First-principles data

Pca2₁ Hf0.5Zr0.5O2 with Sr on 6.25% and Ta on 12.5% of the cation sites (stress-free, Hf13Zr13Ta4Sr2O64 SQS supercell, one configuration) was studied in r2SCAN+rVV10, where its mean static permittivity (at fixed strain) equals 26.1, its static permittivity along the long axis a (at fixed strain) equals 21.3, its static permittivity along b (at fixed strain) equals 29.5 and its static permittivity along the polar axis c (at fixed strain) equals 27.5.
Within DFT (LDA), SrZrO3 (perovskite, 8 f.u.) with Nd-for-Sr substitution (×2) and Sr vacancy (×1) (minimum-energy configuration among those sampled, fully optimized, Pm symmetry, a ≤ b ≤ c in pseudocubic notation, monodomain, clamped-cell response at 0 K) (remark: the same calculation in r2SCAN+rVV10 missed its lab check) is found to have a mean static permittivity of 27.8, a static permittivity along a of 29.7, a static permittivity along b of 27.9 and a static permittivity along c of 25.8.